DFT results

formula; space group; functional; crystallographic density Dx [g cm⁻³]; E_hull (compound itself excluded from the hull) [meV atom⁻¹]; atomisation energy per atom [eV atom⁻¹]; D(EF) [per eV per atom]
Ga4Ta; Im-3m; r²SCAN; 7.03; 197; 3.83; 0.69